Simulation summary

* Cd5S2Se3(100) surface (C2, no. 5), film thickness 9.5 Å: LDA (remark: doubtful: it includes the strain energy of another functional's geometry) specific surface energy 0.79 J/m2
* half-Heusler HfRhAs (F-43m), neutral Rh vacancy, 24-atom cell, from the pure elements: r2SCAN ΔEf 2.62 eV
* CuAsSe2, slab model of the (100) surface, about 8 Å thick, orientation given in the ordered crystal's axes, with phosphorus in place of the outermost arsenic: MS0 electron affinity (EA) 4.69 eV
* Au3TlO6 (C2/m, no. 12), 2D slab, 1L: rVV10 cleaving energy 0.59 J/m2